DFT results

crystal  symmetry  system  method  remark  result
ordered GaSe0.75S0.25  Pmc2_1, no. 26  -  HSE06+D3  -  average volume per atom 24.3 Å^3/atom
cesium calcium iodide  R-3c, no. 167  (10-10) facet, 7.5 Å thick film  HSE06  -  E_vac − E_CBM 1.95 eV
Hf4Fe  I4/m  -  LDA+SOC  -  density of electronic states g(E) within roughly 0.2 eV on either side of the Fermi level 1.183 states/eV per atom; highest spin magnetic moment among all atomic sites 0.263 Bohr magnetons; largest single-atom μ_orb (magnitude) 0.007 Bohr magnetons
Cu4Al2InBS8  C2, no. 5  -  HSE06  -  strong-absorption onset (α = 10 μm⁻¹) 3.709 eV; R at 589 nm 18.51 %; index of refraction at 589 nm 2.510; 589 nm extinction coefficient 0.000; index of refraction at 193 nm 2.599; 193 nm extinction coefficient 1.100
Rb2NaAs  P63/mmc  Ge substituting for As, 1 in 8  HSE06  -  computed gap between the highest occupied and lowest unoccupied levels 0.151 eV; net spin magnetic moment per cell 1 Bohr magnetons; highest spin magnetic moment among all atomic sites 0.458 Bohr magnetons
titanium aluminum carbide (Ti8AlC4)  I4/m, no. 87  neutral Vac_Ti (site 2 of 2), calculated in a cell of 26 atoms  r2SCAN  -  average outward relaxation of the first-neighbor shell around the defect 0.078 Å; max. displacement of host atoms 0.095 Å
Ba2TiFeO6  Fm-3m  neutral Fe vacancy, 40-atom cell, from the pure elements  SOGGA  doubtful: it includes the strain energy of another functional's geometry  ΔE_f 6.24 eV
MnAsSe4  -  ultrathin sheet  LDA  -  density of electronic states g(E) within roughly 0.4 eV on either side of the Fermi level 0.364 states/eV per atom; spin polarization near the Fermi level -0.57 %; highest spin magnetic moment among all atomic sites 2.729 Bohr magnetons
Li3Tl intermetallic  Fm-3m, no. 225  Cd_Tl, 1-in-8 replacement  r2SCAN  -  substitutional energy 0.32 eV
Ti6BSb2  P-62m, no. 189  -  HISS  -  density of electronic states g(E) within roughly 0.4 eV on either side of the Fermi level 0.263 states/eV per atom
delafossite AgAlO2  R-3m  (10-10) surface, 5.0 Å film  PET-MAD-S 1.6 (machine-learned potential)  -  specific surface energy 1.67 J/m2
scandium palladium arsenide (ScPd4As2)  P4_2/mnm, no. 136  (001) facet, 6.0 Å thick film  PBEsol  -  computed band gap 0.00 eV
L10 NbIr  -  Sb_Ir, 1-in-16 replacement  PBEsol  doubtful  substitutional energy 0.53 eV
TiPt8  -  (100) film, about 8 Å thick  LDA  -  computed band gap 0.00 eV
Na4AlGaF10  C2/m  -  PBEsol  doubtful: it relaxed to a cell whose proportions differ from the given one's by over 8%  average volume per atom 12.7 Å^3/atom
TiMnCoPt intermetallic  F-43m, no. 216  Sc_Ti, 1-in-8 replacement  PBEsol  -  unit-cell parameter a 6.028 Å; average distance from the impurity site to the 8 nearest atoms 2.665 Å; change in cell volume per atom 0.929 %